{"compound": "AuBiO2", "space_group": "P2_1/m, #11", "method": "rev-vdW-DF2", "bulk modulus [GPa]": 67}
{"compound": "UCr4C4", "space_group": "I4/m, #87", "method": "DFT (r2SCAN)", "ΔH_f [eV per atom]": -0.14}
{"compound": "CsDyO2", "space_group": "R-3m", "method": "DFT (r2SCAN)", "magnetization M [μ_B/atom]": 1.25}
{"compound": "CaTiIrAl", "space_group": "P-42m, #111", "method": "DFT-PBEsol", "total-energy difference E − E(ordered F-43m) [meV per atom]": 74.15}